Simulation summary

Task: estimate the r2SCAN ΔSCF result for N on O's site next to interstitial Na in alpha-quartz SiO2 in P3221 (charge 0, atom: Na with 5 O at 2.19 to 2.64 Å, 1 N at 2.32 Å and 3 Si at 2.79 to 2.82 Å, part of the defect) (remark: such values missed their lab check, which had only other elements).
Answer: Na 1s BE shift referenced to the Na_i defect with charge +1 -1.58 eV, initial-state term of ΔEB(Na 1s) (reference: interstitial Na, defect charge +1) -1.42 eV and final-state contribution to the Na 1s core-level shift relative to interstitial Na in charge state +1 -0.16 eV

Q: What does r2SCAN ΔSCF give for the vacancy–Na complex (V(O)–Na(Zn)) in ZnO (charge -1, atom: Na with 3 O at 2.16 to 2.18 Å, part of the defect) (remark: such values missed their lab check, which had only other elements)?
A: The Na 1s core-level binding energy shift relative to substitutional Na on the Zn site in charge state -1 is 0.45 eV, the initial-state component of the Na 1s XPS chemical shift, referenced to sodium substituting for zinc in the -1 charge state is 0.68 eV and the final-state contribution to the Na 1s core-level shift relative to Na on the Zn site in charge state -1 is -0.23 eV.

Task: estimate the r2SCAN ΔSCF result for Al on Si's site next to interstitial Na in diamond cubic Si in Fd-3m (charge 0, atom: Na with 1 Al at 2.53 Å and 9 Si at 2.53 to 2.79 Å, part of the defect) (remark: such values missed their lab check, which had only other elements; one k-point can split like atoms by about 0.3 eV).
Answer: Na 1s BE shift referenced to the Na_i defect with charge +1 -0.49 eV, initial-state term of ΔEB(Na 1s) (reference: interstitial Na, defect charge +1) -0.48 eV and final-state contribution to the Na 1s core-level shift relative to interstitial Na in charge state +1 -0.01 eV

Q: What does PBEsol ΔSCF on r2SCAN geometries give for substitutional Na on the In site (Na(In)) in bixbyite In2O3 in Ia-3 (charge 0, on the In site with 6 O at 2.13 to 2.23 Å, atom: Na with 6 O at 2.22 to 2.31 Å, part of the defect) (remark: such values missed their lab check, which had only other elements)?
A: The Na 1s core-level binding energy shift relative to substitutional Na on the In site in charge state -2 is 0.59 eV.